Calculated properties

Q: What does r²SCAN give for rock-salt CaO (space group Fm-3m) (temperature: 600)?
A: The maximum directional lattice thermal conductivity at 600 K from the Boltzmann transport equation with r2SCAN is 12.35 W/m·K, the average lattice thermal conductivity κ$_{L}$ at 600 K without isotope scattering (Boltzmann transport equation, r2SCAN) is 12.54 W/m·K, the τ$_{4ph}$⁻¹/τ$_{tot}$⁻¹ for heat-carrying modes (r2SCAN-BTE, T = 600 K) is 19.0 %, the Λ$_{50}$ at 600 K (phonon BTE, r2SCAN) is 13.3 nm, the aa component of the lattice thermal conductivity tensor at 600 K (BTE with r2SCAN force constants) is 12.35 W/m·K and the lattice contribution to the thermal conductivity along b at 600 K (Boltzmann transport, r2SCAN meta-GGA) is 12.35 W/m·K.

Q: What does r2SCAN+U give for Ni$_{2}$O$_{3}$ (space group Fddd, orthorhombic)?
A: The bulk modulus is 152 GPa.